Calculated properties

ZnInGaTe4 [I-4]
functional: HSE06
electron effective mass: 0.13 mₑ

InAl3As2Sb2 [R3m], (0001) plane strained biaxially by -3%
functional: PET-OMAD-S (machine-learned potential)
mean atomic volume: 26 Å³ per atom